one Mg atom on free-standing graphene with a trivacancy by r2SCAN+rVV10 (remark: this method missed its lab check) -> binding energy (at its deepest site, against the free atom, positive if bound) 3.20 eV, energy relative to the free atom (at the transition state for passing through) -3.01 eV, energy relative to bulk Mg (at its deepest site) -1.38 eV, energy relative to bulk Mg (at the transition state for passing through) -1.19 eV, energy relative to an adatom on the pristine sheet (at its deepest site) -3.06 eV, energy relative to an adatom on the pristine sheet (at the transition state for passing through) -2.86 eV
amorphous indium zinc oxide with an atomic In:Zn ratio of 2:1, O atom (neighbours In at 2.11 Å (which has 4 O), In at 2.16 Å (6 O), In at 2.17 Å (5 O), In at 2.33 Å (6 O); 2.71 Å from the defect) at interstitial H (charge -1; as H on metal; nearest metals In at 1.8 Å, In at 2.1 Å, In at 2.7 Å, Zn at 3.1 Å and Zn at 3.4 Å) by r2SCAN ΔSCF (remark: not checked against measurements; a learned potential made the glass; usually not the lowest form at this charge; without the cell's charged background, about 0.2 eV higher per unit of positive charge) -> core-level O 1s binding-energy shift (relative to its element's mean in the defect-free film) 0.09 eV